First-principles data

[DFT-r2SCAN] monoclinic GaIn₂N₄Sc in Cm, point defect Mg_Sc, 1 in 4: calculated widest band gap in the vicinity of the Fermi level = 1.585 eV, calculated energy separation between the highest filled and lowest empty states = 0.000 eV
[HSEsol] ScCo2 in Fd-3m (remark: doubtful: the cells may be in different spin or electronic states, so their differences needn't come from the stated change): electronic density of states near the Fermi level (within about 0.4 eV) = 0.459 states/eV per atom, spin polarisation near the Fermi level = -38.18 %, max. atomic spin moment m_s = 1.672 Bohr magnetons
[DFT-HSE06] trigonal C₂TaZr in P3m1, point defect Sc_Ta (site 2 of 3), 1 in 9: electronic density of states near the Fermi level (within about 0.4 eV) = 0.206 states/eV per atom
[DFT-HSE06] tetragonal CaGePt₂Si in P4/nmm, (100) facet, 6.4 Å film: E_vac − E_F = 4.12 eV
[DFT-r2SCAN] monoclinic Cl₂K in C2/m, (010) facet, 6.5 Å film: E_surf = 0.32 J/m²
[DFT-HSE06] tetragonal S₄TeZn₅ in I4̄, (100) facet, 13.0 Å film: calculated direct gap E_g,dir = 2.666 eV
[BEEF-vdW] orthorhombic Hf₂N (dihafnium nitride) in Pnnm: electronic density of states near the Fermi level (within about 0.2 eV) = 0.434 states/eV per atom
[DFT-r2SCAN] Be2Si2PAs3 in C2, Ge substituting for As (site 1 of 2), 16.7% Ge: calculated widest band gap in the vicinity of the Fermi level = 0.619 eV, calculated energy separation between the highest filled and lowest empty states = 0.000 eV
[PBE0] monoclinic GeMg₂O₈Sn₂ in C2/m, point defect Ga_Sn, 1 in 4 (remark: doubtful): calculated widest band gap in the vicinity of the Fermi level = 2.822 eV
[DFT-r2SCAN] InBiS, Te substituting for S in a sheet, 1 in 12: energy of substitution = 0.45 eV
[DFT-HSE06] tetragonal AlNb₂Ru₃ in P4/mmm, (110) facet, 6.6 Å film: E_vac − E_F = 4.66 eV
[DFT-PBEsol] rhombohedral AlNZr₂ in R3̄m, (112̄0) facet, 6.4 Å film: electronic density of states near the Fermi level (within about 0.2 eV) = 0.628 states/eV per atom
[vdW-DF2] tetragonal Be₂GeP₄Sn in I4̄, (100) facet, 5.3 Å film (remark: doubtful: it includes the strain energy of another functional's geometry): E_surf = 0.99 J/m²
[DFT-r2SCAN] Ti8SiC3 in R-3m, Hf substituting for Ti (3-fold site), 1 in 16: lattice constant a = 6.200 Å, lattice parameter c = 16.18 Å, avg. dopant–NN distance (3 neighbors) = 2.278 Å, relative variation of the volume per atom = 0.971 %
[BLYP] cubic AlNbNiRu in F4̄3m, (110) facet, 4.3 Å film (remark: doubtful: it includes the strain energy of another functional's geometry): E_surf = 1.46 J/m²
[HISS] orthorhombic MoNb₃Ru₂ in Cmmm, (010) facet, 13.4 Å film: calculated E_gap = 0.00 eV
[DFT-r2SCAN] orthorhombic GaIr₂Y₅ in Fmmm, point defect Sn_Ga, 1 in 4: electronic density of states near the Fermi level (within about 0.4 eV) = 0.879 states/eV per atom
[rVV10] trigonal AgSbSn in P3m1: electronic density of states near the Fermi level (within about 0.4 eV) = 0.502 states/eV per atom
[DFT-r2SCAN] orthorhombic PdSnZr in Pnma, (010) facet, 4.5 Å film: electronic density of states near the Fermi level (within about 0.2 eV) = 0.725 states/eV per atom
[DFT-HSE06] monoclinic InNa₃O₈P₂ in C2/m, neutral point defect V_O (site 1 of 3), 42-atom cell, from the pure elements (remark: doubtful: it includes the strain energy of another functional's geometry): defect formation enthalpy ΔH_f = 4.65 eV
[r2SCAN+SOC] TaMo10 in C2/m, (100) surface, 11.2 Å film: E_vac − E_F = 3.75 eV
[rev-vdW-DF2] monoclinic Au₂PdSn₂ in C2/c, (001) facet, 6.6 Å film (remark: doubtful): electronic density of states near the Fermi level (within about 0.2 eV) = 0.386 states/eV per atom
[DFT-HSE06] orthorhombic Pt₃Si, point defect Sn_Si, 1 in 8: energy of substitution = 1.41 eV
[rVV10] trigonal NbSe₈TaW₂ in P3m1, neutral point defect V_W (site 1 of 2), 36-atom cell, from the pure elements: defect formation enthalpy ΔH_f = 4.11 eV